Simulation summary

crystal; space group; case; method; remark; result
rutile tin dioxide; P4₂/mnm, #136; tin-site gallium, -1 charge state, 1 × 10²⁰ defects per cm³, excluding scattering by free carriers, isotropic average; HSE06 (partly with r2SCAN force constants) + T-matrix and Boltzmann transport; "the same calculation in r2SCAN missed its lab check on dopants that give free carriers; the defect's scattering is probably a little low"; "phonon thermal conductivity degradation (T = 300 K) 8.1 %; additional thermal resistivity at room temperature 1.8 m K/kW"
P21/c monoclinic ZrO₂ with 3.12% Gd and 3.12% Ga cation-site substitution and 1.56% compensating O-site vacancies; -; zero external stress, random alloy modelled by one Zr₃₀GdGaO₆₃ SQS; DFT-r2SCAN; not checked against measurements; mean high-frequency relative permittivity 4.78
Al(NMe2)3 adsorbed on bare Ru(0001); -; coverage 0.99 per nm², intact; r2SCAN+rVV10; "this method missed its lab check; counts from the monomer, though the vapour can be largely dimers"; E_ads (negative for stable adsorption) -3.80 eV
nonpolar orthorhombic Pbcn polymorph of Hf₀.₅Zr₀.₅O₂ at an Cd cation fraction of 3.12% and a compensating O-vacancy site fraction of 1.56%; -; zero external stress, random alloy modelled by one Zr₁₆Hf₁₅CdO₆₃ SQS; r2SCAN+rVV10; -; cell volume divided by the number of cation sites 36.58 Å^3
hydroxylated (101) face of α-cristobalite SiO₂ with 4.9 OH nm⁻² present as single silanols; -; "band of the rock of CH3 bonded to N (mixed with the antisymmetric deformation of CH3 bonded to N; the highest in wavenumber of 3 such; 2 modes per cell) at the reacting site after the step O-H* + HfCp(NMe2)3 → O-Hf(C5H5)(NMe2)2* + HNMe2, 1.6 nm² supercell"; r2SCAN+rVV10; "not checked against measurements; the product may have lower forms"; absolute IR intensity A per cell (E-field perpendicular to the surface) 2.1 km/mol
electron-induced dipolar dissociation of gaseous C₂F₅COF into F⁻ and rearranged CF₂CF₂CFO⁺; -; parent molecule: pentafluoropropionyl fluoride; r2SCAN-D4//ωB97X-D3(BJ); not checked against measurements; reaction threshold energy from thermochemistry at 0 K 10.75 eV
4H-silicon carbide; -; fluorine–fluorine defect pair (Fᵢ–F_{C}), 4H polytype, charge +1, spin 1/2, on the quasi-cubic site of C, about C1 symmetry, nucleus: Si with 1 F at 1.76 Å and 3 C at 1.83 to 1.85 Å, 3.51 Å from the atom with the most spin; PBEsol on HSE06 geometries; probably depends on the cell's size; Voronoi atomic spin population ρ 0.044 electrons
gas-phase dissociative ionization e⁻ + InMe2(CH2SiMe3) → InMe2 + CH2SiMe3⁺ (rearranged) + 2 e⁻; -; -; PBE0-D3(BJ)//ωB97X-D3(BJ); not checked against measurements; reaction threshold energy from thermochemistry at 0 K 9.05 eV
clean (111) facet of Cu; -; "reaction C2H5S* + H2O → EtSH + OH* at a full inhibitor layer of ethanethiol (bound by EtSH → C2H5S* + ½ H2; 6.1 per nm²), 1.48 nm² surface unit cell"; rev-vdW-DF2//r2SCAN+rVV10; "r2SCAN+rVV10 missed its lab check on layers' densities and losses; a lower path may exist"; "activation barrier relative to the adsorbed state 1.01 eV; energy of the transition state with respect to the separated reactants 0.91 eV"
Pt₂B; P6₃/mmc, #194; r2SCAN-relaxed structure; PBEsol + Boltzmann transport with a constant mean free path; "the same calculation in r2SCAN missed its lab check; the lattice has imaginary phonons at 295 K in one or more functionals"; "ordinary RH at 295 K (H ∥ a, low-field limit, negative if electron-like) 1.46 ×10⁻¹⁰ m³/C; ordinary Hall resistivity per unit field ρH/B at 295 K for weak B along c (negative for electron-like conduction) 0.426 ×10⁻¹⁰ m³/C; direction-averaged ordinary low-field Hall coefficient RH at 295 K (negative for electrons) 1.11 ×10⁻¹⁰ m³/C"
the gas-phase dissociative ionization e⁻ + Cu(N2) → Cu + N2⁺ + 2 e⁻; -; -; CCSD(T)//ωB97X-D3(BJ); not checked against measurements; reaction threshold energy from thermochemistry at 0 K 15.56 eV
pseudomorphic Pd/Ir(110); -; -; RPBE; the same calculation in r2SCAN+rVV10 missed its lab check on wetting; "mean adatom binding energy in the first ML, gas-phase atom reference (positive = bound) 3.71 eV; overlayer-to-subsurface energy difference per atom, E_sub − E_surf, for the first ML capped by one substrate layer 1.09 eV"
F on O's site in amorphous InGaZnO4 (cooled at 270 K/ps); -; mean over sites, Fermi level at the conduction band minimum, against ½F2 and ½O2; DFT-HSE06; "a learned potential made the glass; not checked against measurements; some of its traps are shallow in r2SCAN, and may ionise in a larger cell"; defect formation energy E^f[X^q] for q = -1 0.45 eV
gaseous Al(NEt2)2⁻; -; singlet, anion of: bis(diethylamido)aluminium; ωB97X-D3(BJ); -; zero point energy (ZPE) 7.544 eV
amorphous In-Zn mixed oxide with a molar In-to-Zn ratio of 1:3; -; "11 O atoms (those within 4 Å of the defect) at an O vacancy (charge 0; the missing O was bonded to 2 In and 1 Zn; nearest metals Zn at 1.6 Å, In at 1.9 Å, In at 2.3 Å, Zn at 2.7 Å and Zn at 3.1 Å)"; DFT-r2SCAN; "not checked against measurements; a learned potential made the glass; it may ionize in a larger cell"; average initial-state O 1s BE shift vs. the same atoms in the defect-free cell 0.09 eV
aluminum cluster (n = 4) on a monolayer WSe₂ support; -; without surface reaction; HSE06+D3(BJ)//r2SCAN+rVV10; the same calculation in r2SCAN+rVV10 missed its lab check; energy of the heaped or upright form less the flat-lying form 0.76 eV
Ta2AlC; P63/mmc; neutral C vacancy, removed C referred to the pure element; RPBE on rescaled r2SCAN geometries; not checked against measurements; E_form 2.05 eV
Y replacing Al at the 180° (213̄0) DW in wurtzite-phase AlN; -; IDB* model, kink interval 2½ cells, step mechanism: kink motion, charge: 0, wall area per defect: 82 Å²; r2SCAN+rVV10; not checked against measurements; "defect–wall interaction energy, with attraction counted as positive 0.071 eV; absolute domain-to-domain energy difference of the defect 0.000 eV"
molybdenum; Im3̄m, #229; (5 4 1̄)-oriented surface, stepped surface with (110) terraces, unreconstructed; RPBE on rescaled PBEsol geometries; not checked against measurements; γ_surf 2.79 J/m²
the third transition state in the aqueous cleavage of the Si-Si bond of Si(SiH3)(NH2)(OH)-SiH3 (a cluster model of silicon with nitrogen) by OH⁻; -; "3 further explicit waters, etchant at 1 mol/L, associative path; at this point: H transfer"; ωB97M-V/SMD//B3LYP-D4; -; "intrinsic atomic orbital partial charge on the central silicon atom 1.47 e; charge of the departing Si atom in the intrinsic atomic orbital basis -0.04 e"
amorphous Ta2O5 with 4.7 OH per nm²; -; reaction O-H* + SiMe2(NMe2)2 → O-SiMe2(NMe2)* + HNMe2 (SiMe2(NMe2)2 = bis(dimethylamino)dimethylsilane), 1.27 nm² cell, gas at 10 Pa; transition-state theory on rev-vdW-DF2//r2SCAN+rVV10; "not checked against measurements; one patch of a glass that a learned potential made; the slab has a lower form; with estimated vibrations"; "Arrhenius activation energy for desorption of the gaseous product at 250 °C 0.47 eV; log10[k_des(product) (s⁻¹)] at 250 °C 10.6"
isolated K⁰–Br⁰ atom pair; -; lowest electronic state found, head-on collision, vs. center-of-mass energy; scalar-relativistic MP2; not checked against measurements; "r_min(E = 1 eV) 1.975 Å; r_min(E = 3 eV) 1.884 Å; r_min(E = 10 eV) 1.680 Å; r_min(E = 30 eV) 1.392 Å; r_min(E = 100 eV) 1.063 Å; r_min(E = 300 eV) 0.789 Å"
Ga₂O₃ in the amorphous state; -; "O atom (bonded to 3 Ga; 3.09 Å from the defect) (the lower in coupling of 2 such) at an O vacancy (charge +2; the missing O was bonded to 3 Ga; nearest metals Ga at 2.6 Å, Ga at 2.8 Å, Ga at 2.8 Å, Ga at 3.0 Å and Ga at 3.2 Å)"; HSE06 on r2SCAN geometries; "such values missed their lab check; a learned potential made the glass"; ¹⁷O quadrupolar coupling constant C_Q 6.63 MHz
non-crystalline In–Ga–Zn oxide with [In]:[Ga]:[Zn] = 1:1:2; -; "Zn atom (bonded to 4 O; to 5 O without the defect; 2.40 Å from the defect) at an O vacancy holding one H (charge +1; as H on metal; the missing O was bonded to 1 In, 1 Ga and 1 Zn; nearest metals Ga at 1.6 Å, In at 2.1 Å, Zn at 2.4 Å, Zn at 3.2 Å and Zn at 3.3 Å)"; HSE06 on r2SCAN geometries; "such values missed their lab check; a learned potential made the glass"; C_Q(⁶⁷Zn) 31.8 MHz
Hf₀.₅Zr₀.₅O₂ doped with 12.5% V (cation-site basis) in the polar orthorhombic Pca2_1 phase, with 3.12% cation vacancies (cation-site basis) as charge compensation; -; zero external stress, random alloy modelled by one Zr₁₄Hf₁₃V₄O₆₄ SQS; r2SCAN+rVV10; not checked against measurements; "a-axis lattice constant 5.314 Å; b-axis lattice parameter 4.992 Å; c 5.055 Å"
free-standing ZrO₂ slab (parent phase: monoclinic P21/c, orientation: (1̄11), cation layers: 6); -; clean surfaces, 1 Sr substituting for Zr and 1 O vacancy per 44 Å² cell, dopants in the surface cation layer; one-shot HSE06 on r2SCAN+rVV10 orbitals and geometries; "not checked against measurements; the k-mesh can miss a band edge"; "ionisation potential of the dopant-side surface 6.35 eV; far-side ionization potential (IP) 7.60 eV; E_vac − E_CBM at the surface near the dopants 1.26 eV; electron affinity of the far surface 2.51 eV; calculated energy band gap (counting any surface states) 5.09 eV"
beta-silicon nitride; -; vacancy–phosphorus defect pair (V_{N}–P_{Si}), charge -1, spin 1/2, on the N site with 3 Si at a mean 1.74 Å, about C1 symmetry, nucleus: Si with 4 N at 1.72 to 1.74 Å, 5.4 Å from the atom with the most spin; DFT-HSE06; this charge is never the stable one; "Voronoi atomic spin population ρ 0.009 electrons; s contribution to the site's PAW-sphere spin magnetisation 0.003 electrons; site-projected net spin of p character (PAW sphere) 0.004 electrons; integrated d spin density inside the atomic PAW sphere 0.001 electrons"
tungsten disilicide; I4/mmm, #139; suspended (110)-oriented film, 0.68 nm in thickness,, 3 atomic planes, ordered array of 5.6 N adatoms per nm² on the upper surface; PBEsol on rescaled r2SCAN geometries; not checked against measurements; nitrogen adsorption energy ΔE_ads per adatom (referenced to ½ N₂, negative if favorable, without zero-point correction) -0.63 eV
aqueous Si-O scission with HF as the etching species (Si(OSiH₃)₂(OCH₃)-OSiH₃ cluster for SiO₂); -; 3 additional explicit H₂O, etchant at 1 mol L⁻¹, associative reaction path; PBE0-D3(BJ)/SMD//B3LYP-D4; this method missed its lab check; "Gibbs free energy barrier at 25 °C (largest rise from the reactants or any preceding minimum) 70.7 kJ/mol; common logarithm of the transition-state theory (TST) rate per bond per second in 1 molar etchant at 25 °C 0.4"
the reaction CH2CH* → C2H2* + H* on Si-terminated IrSi(011) (axes b < a < c); -; -; harmonic transition-state theory on rev-vdW-DF2; this method missed its lab check on barriers; "log10 k_fwd (s⁻¹) at 200 °C 3.0; log10 k_fwd (s⁻¹) at 300 °C 4.8; log10 k_fwd (s⁻¹) at 400 °C 6.0; base-10 logarithm of the per-site reverse rate constant in s⁻¹ at 300 °C and unit coverages 5.6"
the gas-phase dissociative electron attachment e⁻ + GeF3Cl → GeF3⁻ + Cl; -; -; PBE0-D3(BJ)//ωB97X-D3(BJ); not checked against measurements; reaction threshold energy from thermochemistry at 0 K 0.27 eV
hydroxylated monoclinic HfO2(-111), with 2.3 terminal OH and 2.3 bridging OH per nm²; -; C atom (bonded to H and 2 C, and to Hf of the surface) of intact adsorbed MgCp2, coverage 0.76 per nm²; r2SCAN+rVV10; partly dissociated, with a bond stretched by over 18%; "d_C-H 1.09 Å; minimum bond distance r_min(C–C) 1.43 Å; largest bond length d(C–C) 1.44 Å; C–Hf bond length to the surface 2.58 Å; Δz above the uppermost heavy atom of the adsorbate-free surface 1.0 Å"